Computed values

1. diamond cubic Si (Fd-3m), Ga on Si's site next to interstitial F, charge 0, C1 symmetry: r²SCAN bond length F-Si (at the defect, 64-site cell, one k-point) 1.659 Å, net spin moment 0 μB
2. OH-terminated α-cristobalite SiO2(101) bearing 4.9 single Si–OH groups per square nanometer, F atom (in F2Si; bonded to Si; one of 2 alike) of reacted SiF2 (turned into F2HOSi (with OH from the slab, on Si)), at a coverage of 0.61/nm²: r²SCAN+rVV10 (remark: other products may be lower) bond length F-Si 1.58 Å, height above the adsorbate-free surface's top heavy atom 1.5 Å
3. amorphous Si3N4 surface with 4.3 NH2 and 4.3 NH groups per nm², F atom (bonded to Si of the surface) of reacted hexafluorobutadiene (split into C4F5 (on N) and F (on Si)), at a coverage of 0.86/nm²: r²SCAN+rVV10 (remark: one small patch, and a learned potential made the glass; the surface is metastable, as it has a lower form; other products may be lower) bond length F-Si (to the surface) 1.60 Å, height above the adsorbate-free surface's top heavy atom -0.3 Å
4. bare (010) surface of NiSi (space group Pnma, b < a and b < c), F atom (bonded to Si of the surface; one of 2 alike) of reacted octafluorocyclobutane (split into C4F6 (with no bond to the surface) and 2 × F (on Si)), at a coverage of 0.89/nm²: r²SCAN+rVV10 (remark: the thin slab distorts; the surface is metastable, as it has a lower form; other products may be lower) bond length F-Si (to the surface) 1.61 Å, height above the adsorbate-free surface's top heavy atom 1.6 Å